Simulation summary

## alumotantite (AlTaO₄), (010) slab, 11.4 Å slab
MACE-MPA-0+D3(BJ) (machine-learned potential) results
surface energy per unit area: 1.42 J/m²

## Sr₂CuO₄(001) surface (space group I4/mmm), 18.1 Å slab
LDA results
surface energy per unit area: 0.70 J/m²

## orthorhombic CdSnO₃(001) surface, 8.3 Å slab
SevenNet-0 (machine-learned potential) results
surface energy per unit area: 1.04 J/m²

## CdAg(112̄0) surface (space group P6̄m2), 10.5 Å slab
PBE+D3 results
remark: doubtful: it includes the strain energy of another functional's geometry
surface energy per unit area: 1.20 J/m²

## Tl2TiF6 (space group P-3m1), (11-20) surface, 5.9 Å film
PBEsol results
surface energy per unit area: 0.17 J/m²

## Ni₃Al₄(001) surface (space group C2/m), 9.1 Å slab
vdW-DF-cx results
surface energy per unit area: 1.86 J/m²

## D022-TiGa₃(100) surface (space group I4/mmm), 5.7 Å slab
PBE results
surface energy per unit area: 1.41 J/m²

## O3-NaScO₂(112̄0) surface, 6.3 Å slab
RPBE results
remark: doubtful: it includes the strain energy of another functional's geometry
surface energy per unit area: 1.28 J/m²

## InAu3O2 (space group R-3m), (0001) surface, 10.1 Å film
SevenNet-l3i5 (machine-learned potential) results
surface energy per unit area: 0.14 J/m²

## rock-salt HfC (space group Fm-3m), (110) surface, 9.7 Å film
PBE results
remark: doubtful: it includes the strain energy of another functional's geometry
surface energy per unit area: 3.66 J/m²
measured: HfC (phase not stated): mean surface energy 1.825 J/m² (1773 K, multiphase equilibrium)

## YInAl2N4 (space group R3m), (11-20) surface, 4.7 Å film
PBEsol results
surface energy per unit area: 1.26 J/m²

## Ti2AlC MAX phase (space group P63/mmc), (11-20) surface, 7.7 Å film
WC results
remark: doubtful: it includes the strain energy of another functional's geometry
surface energy per unit area: 2.72 J/m²

## ordered InP₀.₅Sb₀.₅(112̄0) surface (space group P3m1), 8.7 Å slab
PET-OMat-S (machine-learned potential) results
surface energy per unit area: 0.30 J/m²

## ordered Sc₀.₅Al₀.₅N(101̄0) surface (space group R3̄m), 5.2 Å slab
PBE results
remark: doubtful: it includes the strain energy of another functional's geometry
surface energy per unit area: 2.88 J/m²

## MgIn₂Sb(010) surface (space group Cm), 6.2 Å slab
PBEsol results
surface energy per unit area: 0.48 J/m²

## Al₂InGa₃Sb₆(010) surface (space group Cm), 19.7 Å slab
PBEsol results
surface energy per unit area: 0.60 J/m²

## naquite (FeSi), (001) slab, 4.4 Å slab
PBEsol results
remark: doubtful
surface energy per unit area: 2.71 J/m²

## ordered Sn₀.₅Ge₀.₅O₂(010) surface (space group Cmmm), 9.8 Å slab
r2SCAN results
remark: doubtful: it includes the strain energy of another functional's geometry
surface energy per unit area: 1.41 J/m²

## AlSb(110) surface, 11.0 Å slab
SevenNet-0 (machine-learned potential) results
surface energy per unit area: 0.46 J/m²

## TiGeO₄(010) surface (space group Cmmm), 13.0 Å slab
PET-OMAD-S (machine-learned potential) results
surface energy per unit area: 0.94 J/m²

## Si2CN4 (space group Aea2), (100) surface, 5.5 Å film
MACE-MPA-0 (machine-learned potential) results
surface energy per unit area: 1.21 J/m²

## CdO (space group F-43m), (110) surface, 9.0 Å film
SevenNet-0 (machine-learned potential) results
surface energy per unit area: 0.66 J/m²
measured: CdO (Fm-3m): mean surface energy 0.5 J/m² (rough surface enthalpy from heat of dissolution of powder, heat of solution calorimetry)

## delafossite CuInO₂(101̄0) surface, 4.8 Å slab
PBEsol results
surface energy per unit area: 1.45 J/m²

## HfRuTiN₃(010) surface (space group Imm2), 6.2 Å slab
rev-vdW-DF2 results
remark: doubtful: it includes the strain energy of another functional's geometry
surface energy per unit area: 1.49 J/m²

## CdTe(110) surface, 6.9 Å slab
Stillinger-Weber (force field) results
surface energy per unit area: 0.55 J/m²

## Ta5WC6 (space group Cmmm), (010) surface, 13.4 Å film
PBE results
surface energy per unit area: 1.45 J/m²

## TiNbSi₄(010) surface (space group Amm2), 5.3 Å slab
PBEsol results
surface energy per unit area: 2.20 J/m²

## wurtzite MgTe(112̄0) surface, 20.5 Å slab
LDA results
remark: doubtful: it includes the strain energy of another functional's geometry
surface energy per unit area: 0.39 J/m²

## Pd2Al (space group Pnma), (010) surface, 4.1 Å film
PBE results
surface energy per unit area: 1.54 J/m²

## HfWO4 (space group Pmn21), (100) surface, 6.1 Å film
PBE results
surface energy per unit area: 0.88 J/m²

## Au (space group Fm-3m), (111) surface, 9.6 Å film
EAM (force field) results
surface energy per unit area: 1.20 J/m²
measured: Au (Fm-3m): mean surface energy 1.39 J/m² (polycrystal)

## MgZn₂S₂Se(112̄0) surface (space group P3m1), 3.9 Å slab
PBEsol results
surface energy per unit area: 0.40 J/m²